{"compound": "VAlSrO5", "space_group": "#15", "system": "neutral vanadium on the Sr site, 32-atom cell", "method": "r2SCAN meta-GGA", "remark": "doubtful: two programs disagree under PBEsol", "largest local spin magnetic moment μ_spin [μ_B]": 2.193}
{"compound": "RuCuAl3", "space_group": "I4mm", "system": "(110) surface, 6.6 Å film", "method": "r2SCAN meta-GGA", "average nearest-neighbour interatomic distance [Å]": 2.541, "film thickness t from the outermost nuclear positions [Å]": 4.615, "minimum interatomic distance [Å]": 2.463}
{"compound": "La14YAl", "space_group": "P4/mmm", "system": "neutral La vacancy (site 1 of 5), 32-atom cell", "method": "r2SCAN meta-GGA", "electronic density of states near the Fermi level (within about 0.4 eV) [states/eV per atom]": 1.418}
{"compound": "CoFe3Ta2(10-10) surface", "space_group": "#194", "system": "4.1 Å film", "method": "DFT (PBEsol)", "electronic density of states near the Fermi level (within about 0.2 eV) [states/eV per atom]": 1.524, "spin polarisation of the electronic states near the Fermi level [%]": -25.16, "largest local spin magnetic moment μ_spin [μ_B]": 2.073}